As–Mg pair in Al8Ga28N36; VASP (PBE+U); trap level above the valence band edge: 1.123 eV; log₁₀ of the hole capture coefficient C_p: -10.7 cm³/s; DLTS signal peak temperature T_p: 609 K; coefficient of radiative electron capture: 0.642 10⁻¹³ cm³/s
Al8Ga28N36 doped with barium; VASP (PBE+U); trap level above the valence band edge: 1.348 eV; DLTS signal peak temperature T_p: 677 K; energy of the luminescence band: 1.90 eV; coefficient of radiative electron capture: 0.115 10⁻¹³ cm³/s